Computed values

Ir5Ni (P4/mmm), +2% biaxial strain in the (110) plane by SevenNet-0 (machine-learned potential) (remark: without LO-TO splitting) -> maximum zone-center phonon frequency (no LO-TO splitting) 160 cm⁻¹
Ag2PbBr4 (C2/m), +1.5% biaxial strain in the (010) plane, other dimensions held by HSE06 hybrid DFT (remark: without LO-TO splitting) -> maximum zone-center phonon frequency (no LO-TO splitting) 150 cm⁻¹